rhombohedral gallium monophosphide (#166), (0001) face, film thickness 6.4 Å by WC (remark: doubtful: it includes the strain energy of another functional's geometry) → surface energy γ 0.94 J/m2 [lab value: GaP (zinc-blende, F-43m): surface energy 1.9 J/m² ((110) face)]
monoclinic SnGeSSe (#11) by HSE06@PBE → calculated minimum direct energy gap 1.437 eV
monoclinic Na2CuF4 (#14), (010) face, film thickness 9.2 Å by MACE-MPA-0 (machine-learned potential) → surface energy γ 0.51 J/m2
MgBe3O4 (Cm), neutral Be vacancy (site 1 of 3), 32-atom cell by DFT (LDA) → total magnetic moment per cell 2 μ_B, maximum local spin moment 0.312 μ_B
trigonal MgCdZnO3 (#156), (11-20) face, film thickness 10.1 Å by DFT-PBE → calculated minimum direct energy gap 1.110 eV
orthorhombic K4Ag2SbAs (#38) by DFT-PBE (remark: doubtful) → ε(0) 12.7
K2AgBi (Cmcm), Ge substituting for Bi, 25% Ge by DFT-r2SCAN → total magnetic moment per cell 1 μ_B, maximum local spin moment 0.134 μ_B
orthorhombic CrGeTe2 (#58), (001) face, film thickness 4.0 Å by DFT (LDA) → magnetic moment 1.00 Bohr magnetons per atom
rhombohedral dirhodium trioxide (#167), (0001) face, film thickness 7.0 Å by revPBE → VBM depth below vacuum 4.73 eV
rhombohedral MoSeTe (#160), nanosheet, N = 4 layers by DFT (LDA) → cleaving energy 0.33 J/m2
tetragonal SiSn (#119), B_Si (next to 4 Si), 6.67% B-doped by PBEsol+D3 (remark: doubtful) → N(E) within ~0.4 eV of EF 0.179 states/eV per atom
orthorhombic Zr2NbCN2 (#44) by DFT-PBEsol → atomic volume 11.6 Å³ per atom